[HISS] zircon-type HfSiO₄, N_O center, μ_tot(q = +1) = 0 μB, μ_tot(q = 0) = 1 μB (remark: one charge is never the lowest (negative U); the same atoms are lower as another defect; the spin is unsure; a lower electronic state was found; such values missed their lab check): classical (Franck-Condon) emission energy for radiative electron capture at charge +1 = 0.86 eV, vertical hole photoionization energy of the defect in charge state +1 = 7.35 eV
[HSE06] HfZrO₄ (Pc), Vac_O–Mg_Hf complex, on the O sublattice with 2 Hf and 1 Zr neighbours, average bond length 2.11 Å, total magnetization 1 μB for q = -1 and 0 μB for q = -2, in a metastable structure at q = -2 (remark: the host also self-traps holes; such energies were too low in their lab check): vertical emission energy for radiative hole capture at charge state -2 = 3.82 eV
[DD-r2SCAN] sapphire (Al₂O₃), Vac_O–C_O complex, total magnetic moment 1 μB for q = +1 and 0 μB for q = 0, metastable configuration at q = +1 (remark: such values missed their lab check): classical (Franck-Condon) emission energy for radiative electron capture at charge +1 = 3.63 eV, vertical photoionization energy for electron emission from charge state 0 = 6.29 eV, vertical emission energy for radiative hole capture at charge state 0 = 3.86 eV, vertical hole photoionization energy of the defect in charge state +1 = 6.52 eV
[DD-r2SCAN] Si, Siᵢ–As_Si complex, μ_tot(q = +1) = 0 μB, μ_tot(q = 0) = 1 μB (remark: it has rearranged away from the named sites; such values missed their lab check): classical (Franck-Condon) emission energy for radiative electron capture at charge +1 = 0.52 eV, vertical photoionization energy for electron emission from charge state 0 = 1.12 eV, vertical hole photoionization energy of the defect in charge state +1 = 0.63 eV